Computed values

With LAK, we obtain for Sc2S in P6_3mc, no. 186 (under an applied pressure of 3 GPa) a DOS within ~0.2 eV of E_F of 0.859 states/eV per atom.
Calculations on AlCu2Rh2Ti3 in Pmm2, no. 25 ((001) plane strained biaxially by +2.4%) with PBEsol yield a DOS within ~0.2 eV of E_F of 0.933 states/eV per atom, an E_strain of 2.731 meV per atom and an average in-plane stress (tensile positive) of 1.623 GPa.
Calculations on Ni3Co in P-6m2, no. 187 ((0001) plane strained biaxially by +0.5%) with LDA (remark: doubtful: the average over energy may be far from the value at the Fermi level itself, and can even change the other way) yield a DOS within ~0.2 eV of E_F of 1.374 states/eV per atom.
With vdW-DF-cx, we obtain for FeRu3WSi5 in P4mm, no. 99 a DOS within ~0.2 eV of E_F of 0.456 states/eV per atom.